We ran r²SCAN on the complex formed by a Zn substitutional and Cr at an interstitial site in diamond cubic Si (net spin 3 μB at charge +1 and 4 μB at charge 0) (remark: such barriers missed their lab check, and real ones can be far lower) and found that its Marcus capture barrier (electron capture at charge +1) is 0.64 eV and its Marcus capture barrier (hole capture at charge 0) is 0.18 eV.